Simulation summary

When monoclinic niobium aluminum indium carbide (Nb6Al2InC3) [Cm] is calculated with r2SCAN+SOC (remark: doubtful: it includes the strain energy of another functional's geometry), the alloy formation enthalpy from the R3m parent compounds Nb2InC and Nb2AlC is 10.56 meV per atom.